Calculated properties

| Compound | Space group | Case | Functional | Remark | E_surf [J/m^2] |
|---|---|---|---|---|---|
| MgRuAl₂ | Fm3̄m, cubic | (311) surface | r2SCAN meta-GGA | perhaps lowered by a distortion | 1.1 |
| Co₂OsGe₄Te₂ | P2₁/c, monoclinic | (100) surface, spin polarisation off | r2SCAN meta-GGA | - | 0.8 |
| LiAg3Ta4O12 | R3c | (11-20) surface | r2SCAN meta-GGA | - | 1.4 |
| Li₂TaO₃ | Immm, orthorhombic | (001) surface | r2SCAN meta-GGA | - | 1.1 |
| Ba16TiOsW6O40 | Cm | (010) surface | r2SCAN meta-GGA | - | 1.1 |
| Cd₃Al₂Sn₃As₈ | P4̄2m, tetragonal | (110) surface | r2SCAN+rVV10 | - | 0.9 |
| FeO(ClO₄) | C2/c, monoclinic | (010) surface | r2SCAN+U+rVV10 | - | 0.3 |
| NaTaTe2 | P63/mmc | (10-11) surface | r2SCAN+rVV10 | - | 0.6 |
| Zr₂NbGe₂ | P4/mbm, tetragonal | (201) surface | r2SCAN meta-GGA | - | 2.0 |
| TaPt₂ | P3̄m1, trigonal | (0001) surface | r2SCAN meta-GGA | - | 1.2 |
| MgZn3Te4 | P-43m | (331) surface | r2SCAN meta-GGA | - | 0.4 |
| VO₂F | P2₁/c, monoclinic | (010) surface | r2SCAN+rVV10 | - | 0.3 |